DFT (r2SCAN) predicts that ReRh2Pt (space group P4/mmm) has a ΔE_f of -0.2 eV/atom. r2SCAN+rVV10 predicts that Tl2Cu2SiO4 (space group C2/c) has a ΔE_f of -1.4 eV/atom. r2SCAN+rVV10 gives RbYSe2 (space group R-3m) a mean atomic volume of 30 Å³ per atom. vdW-DF-cx predicts that the (311) surface of Cs2SnO3 (space group Cmcm) has a surface energy of 0.5 J/m².